Simulation summary

DFT (r2SCAN) predicts that Ga2AlP3 in No. 119 (remark: doubtful: it includes the strain energy of another functional's geometry) has an energy difference ΔE with respect to the C222 ordered configuration of -0.444 meV per atom.
DFT (r2SCAN) predicts that Cd2SeTe in No. 5 has an energy difference ΔE with respect to the C222 ordered configuration of 2.801 meV per atom.
DFT (PBEsol) gives HfGeSi2O8 in No. 1 an energy difference ΔE with respect to the C222 ordered configuration of -102.8 meV per atom.
GFN1-xTB (tight binding) predicts that HfTi3O8 in P2/c (P2/c order with 25% unlike pairs) has an energy difference ΔE with respect to the C222 ordered configuration of 17.46 meV per atom.
MS2 gives Hf3SnO8 in P-1 (remark: doubtful: it includes the strain energy of another functional's geometry) an energy difference ΔE with respect to the C222 ordered configuration of -2.320 meV per atom.
PET-OMAD-S (machine-learned potential) predicts that GaAl2P3 in No. 20 has an energy difference ΔE with respect to the C222 ordered configuration of 0.040 meV per atom.